Task: estimate the WC result for Ti6O (P-31m) (remark: doubtful: it includes the strain energy of another functional's geometry).
Answer: ΔHf -0.85 eV per atom

Task: estimate the MS-PBEl result for PtZn₂Cu (Cmmm).
Answer: ΔHf -0.34 eV per atom

Task: estimate the DFT-LDA result for KRbMg₂As₂ (P4mm).
Answer: ΔHf -0.72 eV per atom

Q: What does rVV10 give for Ag2CdSnSe2Te2 (Fmm2) (remark: doubtful: it includes the strain energy of another functional's geometry)?
A: The ΔHf is -0.19 eV per atom.

Task: estimate the DFT-LDA result for CaNiAuSi₂ (I4̄m2).
Answer: ΔHf -0.60 eV per atom

Task: estimate the r2SCAN meta-GGA result for La₂Rh₄NiPtB₂ (I4/mmm).
Answer: ΔHf -0.71 eV per atom

Task: estimate the MACE-MPA-0 (machine-learned potential) result for IrPtAl₂ (P4/mmm).
Answer: ΔHf -0.94 eV per atom

Task: estimate the MACE-MPA-0 (machine-learned potential) result for HfZrAsP (P6̄m2).
Answer: ΔHf -1.26 eV per atom

Task: estimate the GGA-PBEsol result for V6CuAg3 (Amm2).
Answer: ΔHf 0.13 eV per atom

Q: What does r2SCAN+D3(BJ) give for ZrTaSi₂Te₂ (Imma)?
A: The ΔHf is -0.68 eV per atom.

Task: estimate the SCAN+rVV10 result for In₃Al₂NAs₄ (R3m) (remark: doubtful: it includes the strain energy of another functional's geometry).
Answer: ΔHf -0.32 eV per atom

Q: What does mBEEF give for Al₂C (P6₃/mmc) (remark: doubtful: it includes the strain energy of another functional's geometry)?
A: The ΔHf is -0.15 eV per atom.

Task: estimate the MACE-MPA-0 (machine-learned potential) result for Sc₄Si₃GeO₁₄ (Pm).
Answer: ΔHf -3.10 eV per atom

Q: What does RPA@r2SCAN give for CaVO₂ (R3̄m) (remark: not the ground state)?
A: The ΔHf is -2.55 eV per atom.

Q: What does HSE06 hybrid DFT give for K2RbYI6 (R3) (remark: doubtful: it includes the strain energy of another functional's geometry)?
A: The ΔHf is -1.70 eV per atom.

Task: estimate the GGA-PBEsol result for Ba2BiSb2 (Immm).
Answer: ΔHf -0.88 eV per atom